Calculations on a neutral missing Ba atom in tetragonal Ba2Ag3In4Ga (P-4m2, No. 115) (supercell size: 30 atoms, reference: pure elements) with PET-MAD-S 1.6 (machine-learned potential) yield a formation energy of 3.53 eV.
Calculations on orthorhombic TaSi2C3(110) surface (Cmc2_1, No. 36) (film thickness 14.8 Å) with r2SCAN yield a DOS within ~0.2 eV of EF of 0.303 states/eV per atom.
Calculations on the (100) surface of FrLiPo (P4/nmm) (7.7 Å film) with r²SCAN+SOC (remark: doubtful: it includes the strain energy of another functional's geometry) yield an E_surf of 0.25 J m⁻².
Calculations on a Cl dopant on an O site (site 1 of 2) in orthorhombic lanthanum cobaltite (Pnma, No. 62) (x_Cl = 8.33%) with HISS yield a total spin magnetic moment of the cell of 5 μ_B and a maximum local spin moment of 2.358 μ_B.